interstitial H near the interface of nitrided SiO2 on Si0.75Ge0.25(110) strained to Si, d = 9.5 Å from interface 1 into Si0.75Ge0.25, q = +1: 2 Si neighbours, q = -1: 1 Si neighbours by DFT (r2SCAN) (remark: one site in one model; the same calculation in HSE06 missed its lab check) -> trap energy ET − EV for the +1/-1 transition, with respect to the Si0.75Ge0.25 valence band 0.30 eV